First-principles data

ωB97M-V/SMD//B3LYP-D4 with no outer waters run on aqueous [Ba(C2HO4)(H2O)7]⁺, tricapped trigonal prismatic, singlet, ligand bound by 2 carboxyl O, protonated at carboxyl O; ligand, in any protonation state: oxalate finished: smallest Wiberg index between barium and a coordinated carboxyl oxygen = 0.04, highest Ba–O(carboxyl) Wiberg bond order = 0.05, lowest Ba–OH2 Wiberg bond index = 0.03, largest Wiberg index between barium and any aqua ligand = 0.04